tin dioxide (space group P4₂/mnm), rutile type, shear system (001)[010], other stress components held at zero by DFT (r2SCAN) (remark: on a coarse k-mesh that may miss the band edges) => band gap at the r2SCAN maximum stress 0.80 eV
germanium (space group Fd3̄m), ordered alloy with Sn substituting for 1 of 8 Ge atoms, neutral Ge₇Sn supercell, space group P4̄3m, (111)[112̄] shear, all other stress components relaxed by DFT (r2SCAN) (remark: on a k-mesh that may miss the band edges) => computed Eg at a shear strain of 0% (highest filled to lowest empty state, 0 if the solute contributes carriers) 0.00 eV, computed Eg at a shear strain of 1.4% (highest filled to lowest empty state, 0 if the solute contributes carriers) 0.05 eV, computed Eg at a shear strain of 3.5% (highest filled to lowest empty state, 0 if the solute contributes carriers) 0.00 eV, computed Eg at a shear strain of 7% (highest filled to lowest empty state, 0 if the solute contributes carriers) 0.00 eV, computed Eg at a shear strain of 10.5% (highest filled to lowest empty state, 0 if the solute contributes carriers) 0.00 eV, computed Eg at a shear strain of 14% (highest filled to lowest empty state, 0 if the solute contributes carriers) 0.00 eV